formula; space group; method; result; expt.
BaMnOS; Cmcm, orthorhombic; r2SCAN+rVV10; "density 5.03 g/cm³; cohesive energy 5.12 eV/atom"; -
Na3Ni5O10Br2; Cm; r2SCAN+rVV10; "density 4.09 g/cm³; energy above competing phases 53 meV/atom; cohesive energy 4.16 eV/atom"; -
Ir2MnSn; Fm-3m, cubic; DFT (r2SCAN); "density 14.92 g/cm³; cohesive energy 5.49 eV/atom"; -
NaMnRuBr6; P312, trigonal; r2SCAN+U+rVV10; density 4.47 g/cm³; -
PbS2; I4/mcm; r2SCAN+rVV10; "density 6.42 g/cm³; energy above competing phases 27 meV/atom; cohesive energy 3.51 eV/atom"; -
ordered W0.5Mo0.5Ru; Pmm2, orthorhombic; DFT (r2SCAN); "density 13.66 g/cm³; cohesive energy 6.46 eV/atom; states at Fermi level 1.025 per eV per atom"; -
ZnMnO2; P3m1, trigonal; r2SCAN+U; density 5.04 g/cm³; -
LiZn2AlS4; Pmn2_1, orthorhombic; DFT (r2SCAN); "density 3.09 g/cm³; energy above competing phases 5 meV/atom; cohesive energy 3.71 eV/atom"; -
NaCuPd2O4; P4_2/mmc, tetragonal; DFT (r2SCAN); "density 6.95 g/cm³; energy above competing phases -18 meV/atom; cohesive energy 4.00 eV/atom; states at Fermi level 0.12 per eV per atom"; -
MnWI5; C222_1, orthorhombic; r2SCAN+U+rVV10; density 5.48 g/cm³; -
NaYCr2N4; I-4, tetragonal; r2SCAN+rVV10; "density 4.50 g/cm³; cohesive energy 4.88 eV/atom; states at Fermi level 0.222 per eV per atom"; -
chalcopyrite-type CuPN2; -; DFT (r2SCAN); "density 5.32 g/cm³; energy above competing phases 16 meV/atom; cohesive energy 4.48 eV/atom"; -
CeTl; Cmcm; DFT (r2SCAN); "density 8.89 g/cm³; energy above competing phases 12 meV/atom; cohesive energy 3.45 eV/atom; states at Fermi level 0.79 per eV per atom"; -
Cu2OF2; Fddd, orthorhombic; DFT (r2SCAN); "density 4.12 g/cm³; cohesive energy 3.82 eV/atom"; -
SrO2; P6_3/mmc, hexagonal; DFT (r2SCAN); "density 3.99 g/cm³; energy above competing phases 76 meV/atom; cohesive energy 4.50 eV/atom"; SrO2 (tetragonal, I4/mmm): density = 4.78 g/cm³ (298 K)
TiRh3H; Pm-3m, cubic; DFT (r2SCAN); "density 10.22 g/cm³; cohesive energy 5.24 eV/atom; states at Fermi level 0.397 per eV per atom"; -
TlCrICl2; I4/m, tetragonal; DFT (PBE); "density 4.64 g/cm³; energy above competing phases 31 meV/atom; cohesive energy 2.93 eV/atom"; -
Ag2Te; P2_1/m, monoclinic; DFT (PBE); "density 3.10 g/cm³; energy above competing phases 114 meV/atom; cohesive energy 2.43 eV/atom"; "density = 8.5 g/cm³ (monoclinic); Ag2Te (P21/c): cohesive energy = 2.82 eV per atom (heats of formation)"
CrP2O6; C2/c, monoclinic; r2SCAN+U; "density 3.02 g/cm³; energy above competing phases 51 meV/atom"; -
Sc2Ni2SnTe; C2; DFT (PBE); "density 6.52 g/cm³; cohesive energy 4.69 eV/atom; states at Fermi level 0.05 per eV per atom"; -
EuCo2As2; I4/mmm, tetragonal; DFT (r2SCAN); "density 8.29 g/cm³; energy above competing phases -36 meV/atom; cohesive energy 4.13 eV/atom; states at Fermi level 0.52 per eV per atom"; -
Mg2FeAl3S8; Imm2; DFT (r2SCAN); "density 2.81 g/cm³; energy above competing phases 59 meV/atom; cohesive energy 4.24 eV/atom"; -
Zr2IBrCl2; P-1; r2SCAN+rVV10; "density 4.95 g/cm³; energy above competing phases 24 meV/atom; cohesive energy 4.56 eV/atom"; -
ZnBeS2; F-43m, cubic; DFT (r2SCAN); "density 3.38 g/cm³; energy above competing phases 51 meV/atom; cohesive energy 3.85 eV/atom"; -
Gd3ZrSbAs3; Pm-3m; DFT (r2SCAN); "density 7.46 g/cm³; energy above competing phases 135 meV/atom; cohesive energy 5.02 eV/atom; states at Fermi level 0.25 per eV per atom"; -
double perovskite Ba2YBiO6; Fm-3m, cubic; DFT (r2SCAN); "density 6.97 g/cm³; energy above competing phases 7 meV/atom; cohesive energy 5.42 eV/atom"; -
Hf3Ge2; P4/mbm, tetragonal; DFT (r2SCAN); "density 12.06 g/cm³; energy above competing phases -15 meV/atom; cohesive energy 6.13 eV/atom; states at Fermi level 0.61 per eV per atom"; -
Y2Rh3Ga; R-3m, rhombohedral; DFT (r2SCAN); "density 8.68 g/cm³; energy above competing phases -17 meV/atom; cohesive energy 5.47 eV/atom; states at Fermi level 0.45 per eV per atom"; -
Pt5P2; C2/c; DFT (PBE); "density 14.19 g/cm³; energy above competing phases 126 meV/atom; cohesive energy 5.22 eV/atom; states at Fermi level 0.53 per eV per atom"; -
Ho2S3; R-3; r2SCAN+rVV10; density 5.53 g/cm³; Ho2S3 (monoclinic, P21/m): density = 5.92 g/cm³
Cu3(TeO3)2F2; C2/m; r2SCAN+D4; "density 5.45 g/cm³; energy above competing phases 75 meV/atom"; -
MnBO3; C2/c, monoclinic; r2SCAN+U; "density 4.14 g/cm³; energy above competing phases -23 meV/atom"; -